Computed values

With DD-r2SCAN, we obtain for C on O's site in monoclinic HfO2 in P21/c (on the O site with 3 Hf neighbours at a mean 2.08 Å, net spin 1 μB at charge +1 and 0 μB at charge 0, in a metastable form at charge 0) (remark: it has rearranged away from the named sites; one charge is never the lowest (negative U); the carrier changes its orbital on the way; such barriers missed their lab check, and real ones can be far lower) a classical capture barrier from the configuration-coordinate curves (electron capture at charge +1) of 0.77 eV and a Marcus capture barrier (electron capture at charge +1) of 0.23 eV.

With DD-r2SCAN, we obtain for Ag on Si's site in diamond cubic Si in Fd-3m (net spin 1 μB at charge 0 and 2 μB at charge -1) (remark: the spin is unsure; from an extrapolated curve; such barriers missed their lab check, and real ones can be far lower) a classical capture barrier from the configuration-coordinate curves (electron capture at charge 0) of 1.85 eV.

With r²SCAN, we obtain for N_Si in β-silicon nitride (total magnetization (μB): 1 for q = -2, 0 for q = -3) (remark: the carrier changes its orbital on the way; such barriers missed their lab check, and real ones can be far lower) a classical capture barrier from the configuration-coordinate curves (electron capture at charge -2) of 0.00 eV, a Marcus capture barrier (electron capture at charge -2) of 0.00 eV and a Marcus capture barrier (hole capture at charge -3) of 0.36 eV.

Calculations on In_Zr in m-zirconia (total magnetization (μB): 1 for q = 0, 0 for q = -1) with HISS (remark: the same atoms are lower as another defect; the host also self-traps holes; from an extrapolated curve; such barriers missed their lab check, and real ones can be far lower) yield a classical capture barrier from the configuration-coordinate curves (hole capture at charge -1) of 0.01 eV and a Marcus capture barrier (hole capture at charge -1) of 0.02 eV.

With HISS, we obtain for Feᵢ in alpha-quartz silica (total spin moment of 3 μB in the -1 charge state and 2 μB in the -2 charge state, with a metastable structure in the -1 charge state) (remark: a real capture probably passes through an excited state; such barriers missed their lab check, and real ones can be far lower) a classical capture barrier from the configuration-coordinate curves (electron capture at charge -1) of 0.00 eV and a Marcus capture barrier (electron capture at charge -1) of 0.00 eV.

Calculations on F_N in hexagonal gallium nitride (total magnetization (μB): 1 for q = +1, 0 for q = 0) with HSE (remark: one charge is never the lowest (negative U); such barriers missed their lab check, and real ones can be far lower) yield a classical capture barrier from the configuration-coordinate curves (electron capture at charge +1) of 0.02 eV, a Marcus capture barrier (electron capture at charge +1) of 0.03 eV, a classical capture barrier from the configuration-coordinate curves (hole capture at charge 0) of 0.45 eV and a Marcus capture barrier (hole capture at charge 0) of 0.45 eV.

With DD-r2SCAN, we obtain for interstitial Pt in 4H-SiC in P63mc (net spin 1 μB at charge +1 and 0 μB at charge 0) (remark: such barriers missed their lab check, and real ones can be far lower) a classical capture barrier from the configuration-coordinate curves (electron capture at charge +1) of 1.16 eV, a Marcus capture barrier (electron capture at charge +1) of 1.21 eV and a Marcus capture barrier (hole capture at charge 0) of 0.17 eV.